At the HISS level, interstitial H in amorphous In-Zn oxide (In:Zn = 1:2) (mean over samples, Fermi level at the conduction band minimum, against ½H2) (remark: a learned potential made the glass; not checked against measurements) shows an E_form (q = +1, most stable site) of -1.01 eV and a lowest formation energy over sites at charge -1, considering only hydride configurations at -1 of 0.46 eV.
According to DD-PBE0, vacant O site in amorphous In–Zn oxide (In:Zn = 1:1) (162-atom cell, configuration 1, Fermi energy at the conduction band edge, ½O2 reference) (remark: a learned potential made the glass; not checked against measurements; corrected for the glass's own relaxation) has an E_form (q = +2, most stable site) of 2.30 eV.
According to hybrid DFT (HSE06), interstitial H in amorphous In-Ga-Zn oxide (In:Ga:Zn = 2:1:2) (161-atom sample no. 5, Fermi level at the conduction band minimum, against ½H2) (remark: a learned potential made the glass; not checked against measurements) has an E_form (q = +1, most stable site) of -1.31 eV and a lowest formation energy over sites at charge -1, considering only hydride configurations at -1 of 0.60 eV.
According to DD-PBE0, amorphous InGaZnO4 with an O vacancy, quenched at a rate of 3 K/ps (168-atom cell, configuration 5, Fermi energy at the conduction band edge, ½O2 reference) (remark: a learned potential made the glass; not checked against measurements) has an E_form (q = +2, most stable site) of 2.99 eV and an E_form (q = 0, most stable site) of 2.68 eV.
According to DFT (r2SCAN), an O vacancy in amorphous In-Ga oxide (In:Ga = 3:1) (180-atom sample no. 8, Fermi level at the conduction band minimum, against ½O2) (remark: a learned potential made the glass; not checked against measurements) has an E_form (q = 0, most stable site) of 2.47 eV.
At the hybrid DFT (HSE06) level, vacant O site in amorphous In–Ga oxide (In:Ga = 1:5) (180-atom cell, configuration 8, Fermi energy at the conduction band edge, ½O2 reference) (remark: a learned potential made the glass; not checked against measurements) shows an E_form (q = +2, most stable site) of 2.59 eV and an E_form (q = 0, most stable site) of 2.70 eV.
According to hybrid DFT (HSE06), oxygen vacancy in amorphous In–Ga–Zn–O (In:Ga:Zn = 3:1:2) (168-atom cell, configuration 1, Fermi energy at the conduction band edge, ½O2 reference) (remark: a learned potential made the glass; not checked against measurements; corrected for the glass's own relaxation) has an E_form (q = +2, most stable site) of 1.12 eV.
According to HSE06 (relaxed in HSE06), oxygen vacancy in amorphous In–Ga–Zn–O (In:Ga:Zn = 4:2:3) (168-atom cell, configuration 5, Fermi energy at the conduction band edge, ½O2 reference) (remark: a learned potential made the glass; not checked against measurements) has an E_form (q = +2, most stable site) of 1.96 eV and an E_form (q = 0, most stable site) of 2.46 eV.
At the HISS level, H_i in a-Ga-Zn-O (Ga:Zn = 2:1) (168-atom cell, configuration 8, Fermi energy at the conduction band edge, ½H2 reference) (remark: a learned potential made the glass; not checked against measurements) shows an E_form (q = +1, most stable site) of 0.09 eV and a lowest formation energy over sites at charge -1, considering only hydride configurations at -1 of -0.26 eV.
At the HISS level, an O vacancy in amorphous Ga-Zn oxide (Ga:Zn = 1:5) (150-atom sample no. 7, Fermi level at the conduction band minimum, against ½O2) (remark: a learned potential made the glass; not checked against measurements; corrected for the glass's own relaxation) shows an E_form (q = +2, most stable site) of 3.24 eV.
At the DFT (r2SCAN) level, oxygen vacancy in amorphous In–Ga–Zn–O (In:Ga:Zn = 3:1:1) (168-atom cell, configuration 6, Fermi energy at the conduction band edge, ½O2 reference) (remark: a learned potential made the glass; not checked against measurements) shows an E_form (q = +2, most stable site) of 1.55 eV and an E_form (q = 0, most stable site) of 2.39 eV.
According to DFT (r2SCAN), interstitial hydrogen in amorphous indium gallium zinc oxide (In:Ga:Zn = 2:2:1) (168-atom cell, configuration 1, Fermi energy at the conduction band edge, ½H2 reference) (remark: a learned potential made the glass; not checked against measurements) has an E_form (q = +1, most stable site) of -1.22 eV and a lowest formation energy over sites at charge -1, considering only hydride configurations at -1 of 0.99 eV.